DFT results

When PtNiGeSi (P4mm, No. 99) is calculated with DFT (PBE), the V/N is 14 Å³ per atom.

When a (11-20)-oriented InGaNSb surface (P3m1, No. 156) (5.8 Å film) is calculated with DFT (PBEsol), the work function φ is 4.7 eV.